First-principles data

formula; space group; method; remark; result
NbMoCl8; C2; r2SCAN+rVV10; -; magnetic moment 0.00 μB/atom
RbBePO4; F-43m; HSE06; -; computed least direct gap 7.00 eV
GdFe2Ge2; I4/mmm; r2SCAN+rVV10; -; "shear modulus 62.1 GPa; Young's modulus 158 GPa"
LaNiGa; P21/c; r2SCAN; -; "density 7.13 g/cm³; energy above competing phases -46 meV/atom; cohesive energy 4.42 eV/atom; states at Fermi level 0.46 per eV per atom"
GaSe6Cl3; Cm; rev-vdW-DF2; -; volume 34.2 Å³/atom
BaMg2Sn2; P4/nmm; r2SCAN; -; "density 4.81 g/cm³; energy above competing phases 11 meV/atom; cohesive energy 2.96 eV/atom; states at Fermi level 0.22 per eV per atom"
KBi2FeO6; P21; r2SCAN; -; magnetic moment 0.00 μB/atom
ordered NiTe0.5Se1.5; P21; r2SCAN; -; magnetic moment 0.01 μB/atom
In2GeP2; R3m; r2SCAN; -; computed band gap 0.40 eV
NaSnBi; P63mc; r2SCAN; -; volume 33.3 Å³/atom
FeAsP; P2/m; r2SCAN; -; formation energy -0.24 eV/atom
Ti2MnRh5B2; P4/mbm; PBEsol; -; "largest atomic moment 3.51 μB; magnetisation 0.00 T; size of the spin polarisation at Fermi level 0.0 %; lead of parallel spins over the best other order -17 meV per magnetic atom"
Pb2VF6; Fm-3m; r2SCAN; -; formation energy -2.57 eV/atom
CsAuO2; C2/c; r2SCAN; -; "density 6.00 g/cm³; energy above competing phases -99 meV/atom; cohesive energy 3.31 eV/atom"
FeSnF4; I4; r2SCAN+U; the magnetic order is undecided; "largest atomic moment 3.44 μB; magnetisation 0.37 T; lead of parallel spins over the best other order 0.4 meV per magnetic atom"
SrIr2P2; P3221; r2SCAN; -; volume 18.6 Å³/atom
Cr2SiO4; Fddd; r2SCAN+U; -; computed least direct gap 2.70 eV
double perovskite Ba2MgWO6; Fm-3m; HSE06; -; computed least direct gap 4.39 eV
CsInBr4; Cmc21; r2SCAN+rVV10; -; volume 36.2 Å³/atom
K2O; Pnma; r2SCAN; -; computed least direct gap 2.90 eV
Ca2GaTaO6; P21/c; HSE06; -; computed least direct gap 6.19 eV
Ba3CdNb2O9; P-3m1; r2SCAN; -; formation energy -2.97 eV/atom
Li3AsSe4; Pmn21; r2SCAN; -; volume 24.1 Å³/atom
SiCH5Cl; Cmc21; r2SCAN+D4; -; formation energy -0.37 eV/atom